First-principles data

Li4PN3 (space group Cc)
functional: r2SCAN meta-GGA
mean Li Bader volume: 3.2 Å^3
mean P Bader volume: 6.3 Å^3
mean N Bader volume: 20.5 Å^3

Zr3NbN (space group Pm-3m)
functional: r2SCAN meta-GGA
electronic DOS at the Fermi energy: 0.57 per eV per atom

HfNbSnB (space group P-3m1)
functional: r2SCAN meta-GGA
bulk modulus K: 131 GPa

Y2Ag2In3 (space group C2/m)
functional: r2SCAN meta-GGA
bare Drude plasma energy: 3.79 eV
lowest of the three principal unscreened plasma energies: 3.38 eV
lowest plasmon frequency: 12.03 eV
plasmonic quality factor −ε1/ε2 at 633 nm: 0.23
solar absorptance of an opaque sample: 40 %
VLT (10 nm film): 26 %

Y5RuSn2 (space group Pnma)
functional: r2SCAN meta-GGA
number of electrons in occupied 5p states per Sn atom: 3.3
tin 5p band centre (filled states only, Fermi level at zero): -2.03 eV

SrEuAl3O7 (space group Cmm2)
functional: HSE06 hybrid DFT
theoretical VBM–CBM gap: 3.17 eV

Sc3Pd4Al2 (space group P-3m1)
functional: r2SCAN meta-GGA
shear modulus: 37.2 GPa
Young modulus: 101 GPa
Poisson's ratio: 0.36
ρ_calc: 6.81 g/cm^3
hydrostatic bulk modulus: 118 GPa
universal anisotropy index A^U: 0.85

CaHfTiPt2 (space group I-4m2)
functional: r2SCAN meta-GGA
elastic tensor component C11: 181 GPa
elastic tensor component C12: 87.3 GPa
elastic tensor component C13: 94.7 GPa
elastic tensor component C33: 161 GPa
elastic tensor component C44: 35.1 GPa
elastic tensor component C66: 51.1 GPa